{"formula": "F_O in low-density a-InGaZnO₄ (5.24 g/cm³)", "case": "at an O site with original bond lengths of 1.86 and 1.88 Å (Ga–O) and 2.04 Å (Zn–O)", "xc": "r²SCAN", "remark": "a learned potential made the glass; not checked against measurements; one site in one model", "reaction energy of filling the O vacancy (negative if favourable) (from ½F2, charge 0 when empty and +1 when filled, Fermi level at the conduction band minimum) [eV]": -5.19, "reaction energy of filling the O vacancy (negative if favourable) (from ½F2, charge +2 when empty and +1 when filled, Fermi level at the conduction band minimum) [eV]": -4.05}